Simulation summary

At the DFT-r2SCAN level, Mg2LaAs2 (No. 164) shows an average volume per atom of 24.1 Å3/atom.